First-principles data

* amorphous InGaZnO4 surface at a coverage of 6.9 OH per nm², N atom (bonded to 2 C and Hf, and to Ga of the surface) of intact adsorbed HfCp(NMe2)3, adsorbed at a surface density of 0.86 × 10¹⁴ per cm²: HSE06 ΔSCF on r2SCAN+rVV10 geometries (remark: its lab check passed, but had no case like this; one small patch, and a learned potential made the glass; the surface is metastable, as it has a lower form) core-level N 1s binding energy (from the vacuum level of the adsorbate-free surface, calibrated to one measured line) 403.37 eV
* Pd2Si (P-62m), N trapped at a vacancy of Si, the lowest of the inequivalent Si sites, N next to 1 Si and 3 Pd, host Si displaced off the lattice sites: r²SCAN shortest N-Si distance 1.78 Å, shortest N-Pd distance 2.15 Å, distance of N from the nearest ideal Si site (an occupied one) 1.43 Å, distance of N from the nearest vacated Si site 2.1 Å
* monoclinic zirconia, Cr_Zr center, spin-polarized, total moment 1 μB at charge state +1 and 2 μB at charge state 0: HSE06 (remark: such energies were too low in their lab check) vertical emission energy if radiative (electron capture at charge +1) 3.08 eV
* amorphous Si3N4 surface with 4.3 NH2 nm⁻² and 4.3 NH nm⁻², reaction ZrCp(NMe2)3 → ZrC11H23N3* (in which the surface's N-Si bond parts; ZrCp(NMe2)3 = (cyclopentadienyl)tris(dimethylamido)zirconium), surface cell area 1.16 nm², p = 10 Pa: transition-state theory on rev-vdW-DF2//r2SCAN+rVV10 (remark: this method missed its lab check on sticking probabilities; its edge-sharing tetrahedra may be unusually reactive; one patch of a glass that a learned potential made; other bonds change too; the slab has a lower form; with estimated vibrations) log10 of the net rate per site in s⁻¹, ignoring competing reactions (150 °C) -12.8, log10 of the net rate per site in s⁻¹, ignoring competing reactions (250 °C) -11.2, log10 of the net rate per site in s⁻¹, ignoring competing reactions (350 °C) -10.1, log10 of the net rate per site in s⁻¹, ignoring competing reactions (450 °C) -9.3
* 3C-silicon carbide (F-43m, No. 216), Cd_C center, q = +4: PBEsol (remark: from a small supercell, whose images affect the defect strongly) on-site force constant of Cd (in any direction) 9.9 eV/Å²
* the reaction H2* → 2 H* on Co/Si-terminated CoSi(100): rev-vdW-DF2 H-H distance in the transition state (breaking bond) 1.97 Å, magnitude of the transition state's imaginary frequency (rigid slab) 355 cm-1, net Bader charge on the adsorbate in the transition state -0.35 e, zero-point correction to the forward barrier -0.11 eV
* aqueous [MoO(OH)2(H2O)3]⁺, octahedral, doublet: B3LYP-D4/C-PCM with 12 explicit outer waters mean bond length from Mo to oxo 1.683 Å, mean bond length from Mo to hydroxide 1.942 Å, mean bond length from Mo to water 2.212 Å, mean number of hydrogen bonds donated to the outer waters 7.3, mean number of hydrogen bonds accepted from the outer waters 3
* corundum (alumina), Mo_Al center: HSE06 (remark: less sure for a partly filled d or f shell; the host's gap may be too narrow) transition level above valence band (0/-1) 6.67 eV, transition level below conduction band (0/-1) 1.44 eV
* w-aluminum nitride, Ge_N center, spin-polarized, total moment 2 μB at charge state +1 and 1 μB at charge state 0: r²SCAN (remark: this method missed its lab check) transition level above valence band (+1/0) 1.78 eV, transition level below conduction band (+1/0) 3.12 eV
* atomic F adsorbed on fluorinated wurtzite ZnO(10-10), with 11.9 F per nm², adsorbate surface density 0.75 × 10¹⁸ m⁻²: r2SCAN+rVV10 (remark: the gap nearly closes, so it's sensitive to the cell and method; the surface is metastable, as it has a lower form; a bond of the surface opens) deformation energy of the surface 1.55 eV, interaction energy of the deformed adsorbate and surface -4.05 eV, nonlocal dispersion term of the adsorption energy -0.16 eV, zero-point energy change on adsorption 0.05 eV, highest harmonic wavenumber of the adsorbate 354 cm-1
* amorphous ternary oxide containing gallium and zinc in a mole ratio of 2 to 1, Zn atom (neighbours O at 1.94, 1.98, 2.05, 2.22 and 2.27 Å; nearest metal Ga at 3.12 Å; 3.34 Å from the defect) at an O vacancy holding one H (charge 0; as H on metal; the missing O was bonded to 2 Ga and 1 Zn; nearest metals Ga at 1.6 Å, Ga at 1.8 Å, Zn at 2.1 Å, Ga at 3.2 Å and Ga at 3.3 Å): HSE06 on r2SCAN geometries (remark: a learned potential made the glass; this form is never the stable one in HSE06) net s spin on the atom (in its PAW sphere) 0.003 electrons, net p spin on the atom (in its PAW sphere) 0.003 electrons, net d spin on the atom (in its PAW sphere) 0.003 electrons
* ionizing electron–Mo(C2H4) collision yielding C2H4⁺ + Mo + 2e in the gas phase: r2SCAN-D4//ωB97X-D3(BJ) (remark: not checked against measurements) thermochemical threshold energy at 0 K 11.05 eV